Q: What does DFT-r2SCAN give for orthorhombic RbKAlF5 in Pmmm (+4.5% shear deformation between [010] and [100]) (remark: without LO-TO splitting)?
A: The highest-frequency Γ mode without LO–TO splitting is 636 cm-1.

Q: What does DFT-r2SCAN give for orthorhombic Al3PAs2 in Imm2 (pressurized to 4 GPa)?
A: The unit cell dimension a is 3.908 Å, the lattice constant b is 11.72 Å, the unit cell dimension c is 5.520 Å, the ρ_calc is 3.439 g/cm^3, the average distance from each atom to its closest neighbor is 2.366 Å and the minimum first-shell distance around Al is 2.339 Å.

Task: estimate the DFT-PBEsol result for Sb3S2 in I4/mmm.
Answer: DOS within ~0.2 eV of EF 0.383 states/eV per atom

Q: What does DFT-PBEsol give for BePb2SnTe4 in P2/m?
A: The DOS within ~0.2 eV of EF is 0.095 states/eV per atom, the isotropic shear modulus μ (Hill approximation) is 23.81 GPa, the Young's modulus (Voigt–Reuss–Hill average) is 61.48 GPa, the VRH Poisson's ratio is 0.291, the polycrystalline longitudinal sound velocity is 3.271 km s⁻¹ and the transverse elastic wave velocity in the polycrystal is 1.776 km s⁻¹.

Task: estimate the DD-r2SCANH result for beta-bismuth arsenate.
Answer: calculated lowest direct bandgap 5.269 eV

Task: estimate the DFT-PBEsol result for cubic VRuCuZn in F-43m.
Answer: DOS within ~0.2 eV of EF 1.042 states/eV per atom, mean carrier speed at the Fermi energy 2.724 10⁵ m/s, spin polarization ratio near the Fermi energy 14.57 % and largest single-site spin moment (m_max) 0.467 Bohr magnetons

Task: estimate the DFT-r2SCAN result for BaCu2Al in C2/m (remark: doubtful: the k-mesh, or the interpolation on it, may be too coarse).
Answer: DOS within ~0.4 eV of EF 0.581 states/eV per atom

Q: What does DFT-PBEsol give for cubic lithium hexafluoroarsenate in Fm-3m?
A: The E_form is -2.40 eV/atom.

Q: What does MS0 give for tetragonal TaNb2Mo5 in I4/mmm?
A: The DOS within ~0.2 eV of EF is 0.519 states/eV per atom.

Task: estimate the PET-MAD-S 1.6 (machine-learned potential) result for CaScTaAu2 in I-4m2.
Answer: V/N 22.8 Å³/atom

Q: What does DFT-PBEsol give for cubic NbNiCuAl in F-43m?
A: The second-order elastic constant C44 is 90.31 GPa, the VRH Poisson's ratio is 0.363, the polycrystalline longitudinal sound velocity is 5.849 km s⁻¹, the transverse elastic wave velocity in the polycrystal is 2.715 km s⁻¹ and the ΘD (elastic) is 383.6 K.

Q: What does PET-MAD-S 1.6 (machine-learned potential) give for orthorhombic Sr2CdP2 in Cmc21?
A: The minimum optical phonon frequency ω_min at the Γ point (imaginary modes negative) is 73.05 cm-1.

Task: estimate the DFT-PBEsol result for orthorhombic HfVC in Fmmm.
Answer: V/N 11.9 Å³/atom

Q: What does PET-OMAD-S (machine-learned potential) give for tetragonal PdCuZn2 in P4/mmm (remark: without LO-TO splitting)?
A: The highest-frequency Γ mode without LO–TO splitting is 223 cm-1.

Q: What does DFT-HSE06 give for tetragonal Ca4Mg4Sn3Ge in I4mm?
A: The E_form is -0.58 eV/atom.

Q: What does DFT-HSE06 give for trigonal Ag2RhO2F in P-3m1?
A: The E_form is -0.71 eV/atom.

Task: estimate the DFT-PBEsol result for CuGa3P2S2 in P-4m2.
Answer: bulk modulus B 86 GPa

Task: estimate the DFT-PBEsol result for tetragonal Zn2SnSiN4 in I-4 ((001) plane strained biaxially by -2%).
Answer: total (electronic + ionic) dielectric constant 11.0

Q: What does DFT-HSE06 give for LaNiAl3 in I-4m2 (on the lattice of LaNiGa3) (remark: without LO-TO splitting)?
A: The highest-frequency Γ mode without LO–TO splitting is 423 cm-1.

Q: What does DFT (LDA) give for hexagonal LiSnP in P63mc?
A: The calculated band gap is 0.00 eV.

Task: estimate the DFT-PBEsol result for cubic RbKO in F-43m (remark: without LO-TO splitting).
Answer: highest-frequency Γ mode without LO–TO splitting 189 cm-1

Task: estimate the rVV10 result for monoclinic SbInSe2Te in Cm.
Answer: E_form -0.30 eV/atom

Q: What does DFT-HSE06 give for Pb2GeSn in P3m1?
A: The E_form is 0.23 eV/atom.

Task: estimate the DFT-HSE06 result for trigonal Ga3P2Bi in P3m1.
Answer: DOS within ~0.2 eV of EF 0.041 states/eV per atom

Q: What does AM05 give for tetragonal In2SbBi in I-42d?
A: The V/N is 36.6 Å³/atom.

Task: estimate the DFT-PBEsol result for tetragonal Mg5Y3 in I4/mmm (remark: without LO-TO splitting).
Answer: highest-frequency Γ mode without LO–TO splitting 237 cm-1

Task: estimate the DFT (LDA) result for tetragonal RhPdNi2Ge2 in P4mm.
Answer: E_form -0.50 eV/atom

Task: estimate the DFT-r2SCAN result for SrMg3Cu2 in P6/mmm.
Answer: calculated band gap 0.00 eV

Q: What does DFT-r2SCAN give for LaAuSn in P63mc (-1% biaxial strain in the (0001) plane)?
A: The V/N is 26.3 Å³/atom.

Q: What does DFT-HSE06 give for ZrTaFe2 in P4/mmm (remark: doubtful; without LO-TO splitting)?
A: The highest-frequency Γ mode without LO–TO splitting is 199 cm-1.

Q: What does rVV10 give for monoclinic Y2HfN2 in C2/m?
A: The DOS within ~0.4 eV of EF is 0.627 states/eV per atom and the Γ-point frequency of the computational cell's topmost phonon branch is 469.8 cm-1.

Q: What does DFT-r2SCAN give for monoclinic Ga3GeCN3 in Pm (pressurized to 4.5 GPa)?
A: The total (electronic + ionic) dielectric constant is 10.0.